DFT results

1. wurtzite BeO with Zn on 33.3% of the cation sites, stress-free, one quasi-random Be32Zn16O48 cell, uniform polarization reversal through the layered hexagonal structure: r2SCAN+rVV10 cell volume per cation at the saddle point 17.94 Å^3, c/a ratio at the transition state 1.699, calculated VBM–CBM gap (at the transition state) 3.4 eV